Q: What does r²SCAN give for Rb2HCl (P4/mmm)?
A: The shear modulus (Hill average) is 8.35 GPa, the Young's modulus (Hill average) is 21.11 GPa, the highest zone-centre vibration of the computed cell is 432.3 cm⁻¹, the energy of mixing from RbCl and RbH in the Fm-3m structure is 26.82 meV/atom, the Poisson's ratio (Hill average) is 0.264 and the longitudinal speed of sound in a polycrystal is 3.177 km/s.

Q: What does PET-OMat-S (machine-learned potential) give for Mg$_{2}$Zn$_{3}$SSe$_{4}$ (R3m)?
A: The shear modulus (Hill average) is 21.65 GPa, the Young's modulus (Hill average) is 57.05 GPa, the elastic constant C11 is 86.16 GPa, the elastic constant C12 is 36.34 GPa, the elastic constant C13 is 31.30 GPa and the elastic constant C33 is 99.13 GPa.

Task: estimate the PET-OMat-S+D3(BJ) (machine-learned potential) result for I$_{3}$BrCl$_{4}$ (Pm).
Answer: shear modulus (Hill average) 4.44 GPa, Young's modulus (Hill average) 11.47 GPa, highest zone-centre vibration of the computed cell 297.4 cm⁻¹, energy of mixing from ICl and BrCl in the Cm structure 13.48 meV/atom and Poisson's ratio (Hill average) 0.294

Task: estimate the PET-OMat-S (machine-learned potential) result for the titanium platinum lead silicide Ti$_{3}$Pt$_{3}$Pb$_{2}$Si (P3m1).
Answer: shear modulus (Hill average) 53.12 GPa, Young's modulus (Hill average) 141.3 GPa, elastic constant C11 212.2 GPa, elastic constant C12 104.9 GPa, elastic constant C13 97.60 GPa and elastic constant C33 219.3 GPa

Q: What does PET-OMat-S (machine-learned potential) give for Mg$_{2}$Cd$_{2}$SeS$_{3}$ (Pmm2)?
A: The shear modulus (Hill average) is 37.00 GPa, the Young's modulus (Hill average) is 94.11 GPa, the highest zone-centre vibration of the computed cell is 264.8 cm⁻¹, the energy of mixing from MgCdS2 and MgCdSe2 in the Pmmn structure is 13.07 meV/atom, the Poisson's ratio (Hill average) is 0.272 and the longitudinal speed of sound in a polycrystal is 5.059 km/s.

Q: What does GGA-PBEsol give for the Y-Rh-Ga compound YRh$_{3}$Ga$_{2}$ (P6/mmm)?
A: The shear modulus (Hill average) is 85.85 GPa, the Young's modulus (Hill average) is 219.6 GPa, the elastic constant C11 is 263.1 GPa, the elastic constant C12 is 90.88 GPa, the elastic constant C13 is 119.3 GPa and the elastic constant C33 is 321.4 GPa.

Q: What does PET-MAD-S 1.6 (machine-learned potential) give for Sn2CGe (P3m1)?
A: The shear modulus (Hill average) is 37.43 GPa, the Young's modulus (Hill average) is 95.72 GPa, the elastic constant C11 is 120.2 GPa, the elastic constant C12 is 41.90 GPa, the elastic constant C13 is 41.55 GPa and the elastic constant C33 is 163.5 GPa.

Task: estimate the PET-MAD-S 1.6 (machine-learned potential) result for the vanadium zirconium titanium nitride V$_{2}$ZrTiN$_{4}$ (Cmmm) (remark: not the ground state).
Answer: shear modulus (Hill average) 134.5 GPa, Young's modulus (Hill average) 347.5 GPa, Poisson's ratio (Hill average) 0.292, longitudinal speed of sound in a polycrystal 8.531 km/s, transverse speed of sound in a polycrystal 4.621 km/s and elastic Debye temperature 717.6 K

Q: What does PET-OMAD-S+D3(BJ) (machine-learned potential) give for the Ti-Au-In compound TiAuIn (F$\bar{4}$3m)?
A: The shear modulus (Hill average) is 52.22 GPa, the Young's modulus (Hill average) is 137.8 GPa, the elastic constant C11 is 178.1 GPa, the elastic constant C12 is 101.0 GPa, the elastic constant C44 is 63.98 GPa and the Poisson's ratio (Hill average) is 0.319.

Task: estimate the PET-MAD-S 1.6 (machine-learned potential) result for Pt$_{4}$Sn$_{3}$SiS$_{4}$ (P1).
Answer: shear modulus (Hill average) 69.42 GPa, Young's modulus (Hill average) 174.6 GPa, highest zone-centre vibration of the computed cell 350.2 cm⁻¹, energy of mixing from PtSiS and PtSnS in the Pca21 structure 33.83 meV/atom, Poisson's ratio (Hill average) 0.258 and longitudinal speed of sound in a polycrystal 4.726 km/s

Task: estimate the PET-OMat-S (machine-learned potential) result for VTi$_{2}$SiC$_{4}$ (P3m1).
Answer: shear modulus (Hill average) 64.15 GPa, Young's modulus (Hill average) 171.5 GPa, elastic constant C11 278.1 GPa, elastic constant C12 128.0 GPa, elastic constant C13 134.1 GPa and elastic constant C33 229.7 GPa

Task: estimate the r²SCAN result for the gallium aluminum arsenide Ga$_{2}$Al$_{3}$As$_{5}$ (C2).
Answer: shear modulus (Hill average) 45.97 GPa, Young's modulus (Hill average) 114.5 GPa, Poisson's ratio (Hill average) 0.246, Vickers hardness (empirical estimate) 6.941 GPa and longitudinal speed of sound in a polycrystal 5.612 km/s